Simulation summary

intermetallic Ag12In3Bi in Im-3m, no. 229, -3.6% [001] uniaxial strain, lateral dimensions fixed by DFT-PBEsol -> strain energy per atom 9.192 meV/atom, uniaxial stress σ (positive in tension) -4.462 GPa
RuPt4NiSi4 in Amm2, +1% uniaxial strain along [100] by DFT-r2SCAN -> distance from Ru to its farthest first-shell neighbor 2.784 Å, average transverse strain -0.446 %
intermetallic V7Ni in Im-3m, no. 229 by r²SCAN+rVV10 -> density of states N(E) averaged over approximately E_F ± 0.2 eV 1.220 states/eV per atom
Co5Al in P-62m, at 8 GPa by DFT (LDA) -> density of states N(E) averaged over approximately E_F ± 0.2 eV 1.306 states/eV per atom, spin polarisation near the Fermi level -54.75 %, largest atomic spin magnetic moment 1.296 μ_B, magnetocrystalline anisotropy energy (positive for an easy axis) -0.002 meV/atom, magnetocrystalline anisotropy energy density (positive for an easy axis) -0.029 MJ/m³, atomic orbital magnetic moment (most magnetic element) 0.064 μ_B
ordered Hf0.5Zr0.5S3 in Pm, no. 6 by B3PW91 -> calculated smallest direct gap 2.410 eV, median optical transition energy 6.671 eV
BiAlO3 (bismuth aluminum oxide) in Pcca, no. 54 by revTPSS (remark: doubtful: it includes the strain energy of another functional's geometry) -> E_f -2.11 eV atom⁻¹
C6H18SSi2 in C2/c, no. 15 by rVV10 -> CBM effective mass 0.53 m0
δ-GaSe in P6_3mc, no. 186, uniaxial [1-100] strain of -1.2% by HSE06+D3 -> a 3.729 Å, unit cell dimension c 32.80 Å, volumetric mass density 4.965 g/cm3, average nearest-neighbor distance ⟨d_NN⟩ 2.447 Å, min. Se–1NN distance 2.446 Å, distance from Se to its farthest first-shell neighbor 2.455 Å [lab value: unstrained GaSe (hexagonal): density 5.03 g/cm³ (300 K); unstrained GaSe (δ, P63mc): a = 3.755, c = 31.99 Å (single crystal, X-ray diffraction)]
intermetallic MoCo2Al in Fm-3m, no. 225 by SevenNet-l3i5 (machine-learned potential) -> average volume per atom 12.7 Å³ per atom
ordered Si0.5Sn0.5 in I-4, no. 82, +0.8% equibiaxial strain in (001) by GLLB-SC -> harmonic mean of the directional hole effective masses 0.128 m0
ordered Cd0.25Zn0.75S0.625Te0.375 in P3m1, no. 156 by Stillinger-Weber (force field) -> Hill shear modulus 33.87 GPa, Hill-averaged Young's modulus 90.25 GPa, C11 158.1 GPa, C12 76.57 GPa, C13 60.67 GPa, C33 112.1 GPa
AgIn2BiSe2 (silver indium bismuth selenide) in I-4m2, no. 119 by DFT-PBEsol -> calculated band gap 0.00 eV
M-type LuTaO4 in C2/c, no. 15, +2% biaxial strain in (100), no Poisson relaxation by DFT-r2SCAN (remark: doubtful) -> CBM effective mass 1.52 m0
Co7Al in Fm-3m by DFT-PBEsol -> average volume per atom 10.7 Å³ per atom
InSbSSe2 in P3m1, no. 156, uniaxial [11-20] strain of +0.5% by M05-2X -> calculated smallest direct gap 2.864 eV, median optical transition energy 5.880 eV
MnFe3Co3Pt in P4mm by DFT-PBEsol (remark: not the ground state) -> average volume per atom 11.6 Å³ per atom
Hg6S5Te in R3, no. 146 by Stillinger-Weber (force field) -> lowest optical phonon frequency at Γ (imaginary shown as negative) 50.35 cm-1
ordered Ge0.5Si3.5C in Imm2, no. 44 by PET-OMat-S (machine-learned potential) (remark: without LO-TO splitting) -> maximum zone-center phonon frequency (no LO-TO splitting) 698 cm-1
intermetallic Mg6RhPt5 in Cmmm, no. 65, uniaxial [010] strain of -1.5% by BEEF-vdW -> density of states N(E) averaged over approximately E_F ± 0.4 eV 0.276 states/eV per atom, strain energy per atom 0.743 meV/atom, uniaxial stress σ (positive in tension) -0.993 GPa
SrAg2SnS4 in I222, -1.6% uniaxial strain along [010] by N12-SX -> calculated band gap 1.13 eV
ordered GeS0.4Se0.2Te0.4 in C2/m, no. 12 by PET-OMat-S (machine-learned potential) -> E_f -0.12 eV atom⁻¹
Ba4PbO5 (barium lead oxide) in I4/m, no. 87 by B3LYP+SOC -> calculated band gap 3.30 eV
FeMnCo2Ni8 in P-31m by DFT-r2SCAN -> density of states N(E) averaged over approximately E_F ± 0.4 eV 0.897 states/eV per atom, spin polarisation near the Fermi level -66.67 %, largest atomic spin magnetic moment 3.450 μ_B
ordered Cd0.4Hg0.4Zn0.2Se in I-4m2, no. 119 by DFT-PBEsol -> lowest optical phonon frequency at Γ (imaginary shown as negative) 17.38 cm-1
WAlO4 (tungsten aluminum oxide) in Immm, no. 71, at 15 gigapascals by DFT-PBEsol (remark: doubtful: the cells may differ in a second way, such as a distortion that only some of them made, so their differences needn't come from the stated change) -> density of states N(E) averaged over approximately E_F ± 0.4 eV 0.484 states/eV per atom
YSb2 in P4/nmm by DFT-PBEsol -> density of states N(E) averaged over approximately E_F ± 0.4 eV 0.563 states/eV per atom
K2MgI4 (potassium magnesium iodide) in Cmmm, no. 65 by DFT-PBEsol -> polycrystalline shear wave velocity 1.378 km s⁻¹, Debye temperature from elastic constants 128.2 K
MgC2 (magnesium carbide) in P4_2/mnm, no. 136, +0.8% equibiaxial strain in (001) by DFT-r2SCAN -> strong optical absorption onset E_onset at 10 μm⁻¹ 4.968 eV, reflectivity R(λ = 589 nm) 13.28 %, refractive index n (λ = 589 nm) 2.147, extinction coefficient at 589 nm 0.000, refractive index n (λ = 193 nm) 2.894, extinction coefficient at 193 nm 1.916
V2AlC MAX phase in P6_3/mmc, no. 194 by vdW-DF-cx -> density of states N(E) averaged over approximately E_F ± 0.2 eV 0.556 states/eV per atom
ordered Sn0.25Si0.75O2 in C2, no. 5, +1.5% equibiaxial strain in (001) by DFT-PBEsol (remark: doubtful) -> lattice parameter b 7.289 Å
ordered W0.5Mo0.5Se0.75Te1.25 in Cm, no. 8, at 4 gigapascals by evGW0@r²SCAN -> calculated band gap 0.88 eV
intermetallic AuNi2InSn4 in P-3m1, no. 164, -0.5% equibiaxial strain in (11-20) by DFT-PBEsol -> density of states N(E) averaged over approximately E_F ± 0.2 eV 0.407 states/eV per atom, strain energy per atom 0.430 meV/atom, half-trace of the in-plane stress tensor (compression negative) -0.721 GPa